DFT results

At the DD-PBE0 on HSE06 geometries level, the Mn_Ga–As_N complex in GaN (charge +2, spin 1, about C3v symmetry, nucleus: Ga with 3 N at 1.92 Å and 1 As at 2.32 Å, 3.8 Å from the atom with the most spin, mean of 3 alike) (remark: the isotropic part lacks core polarization) shows an A_iso(⁶⁹Ga) of 9.70 MHz and a ⁶⁹Ga anisotropic hyperfine parameter b (A∥ = a + 2b) of 1.08 MHz.